DFT results

crystal  space group  case  functional  remark  result
Ge1 Ni8  I4/mmm  V_Ni⁰ (next to 2 Ge and 10 Ni), 27-atom supercell  DFT-PBEsol  doubtful  net magnetic moment of the simulation cell (spin only) 6.682 μ_B
Ru1 Si2 Ta2(100) surface  C2/m  film 8.6 angstroms in thickness  r²SCAN-L  -  density of electronic states g(E) within roughly 0.2 eV on either side of the Fermi level 0.756 states/eV per atom